[r2SCAN meta-GGA] Sc8NiGa2 in C2/m: electrons per atom (filled shells, Ga 4p) = 2.9, band centre from the Fermi level (filled shells, Ga 4p) = -2.01 eV